Simulation summary

[HSE06] VMo2Si3C6 (space group P3m1, trigonal): near-Fermi-level density of states (DOS, window half-width ≈ 0.4 eV) = 0.281 states/eV per atom
[HSE06] La2AlFeO6 (space group Fm-3m), 1 + 1 superlattice: maximum spin magnetic moment on a single atom = 4.185 Bohr magnetons
[r2SCAN] Sc3TiNiPt (space group Pmma, orthorhombic), 2:2 superlattice: near-Fermi-level density of states (DOS, window half-width ≈ 0.4 eV) = 0.898 states/eV per atom
[SevenNet-0 (machine-learned potential)] ordered YCo2Si0.5Ge0.5 (space group C2/m, monoclinic), 2:2 superlattice: bulk elastic modulus = 135 GPa
[PBEsol] MgLuAu2Zn2 (space group P-3m1, trigonal): volume = 17.9 Å³/atom
[RPA@r²SCAN] MoNi (space group Pmma): formation energy = 0.01 eV/atom
[PBEsol] ordered ZnS0.25Se0.75 (space group I-42m, tetragonal): volume = 21.6 Å³/atom
[HSE06] PtSi2 (space group Fm-3m, cubic) (remark: doubtful: it includes the strain energy of another functional's geometry): formation energy = -0.50 eV/atom